First-principles data

Compound  Space group  Theory  Result
Y3MoO6  Ia-3, cubic  hybrid DFT (HSE06)  V/N 14.1 Å^3/atom
Y4NiAg  F-43m, cubic  DFT (r2SCAN)  shear modulus G 25 GPa; Young modulus 65 GPa
Zr6AgIn  Pm-3, cubic  DFT (r2SCAN)  bulk modulus 103 GPa
Dy3AlS6  Cmc21  HSE06+D3  formation energy -2.14 eV atom⁻¹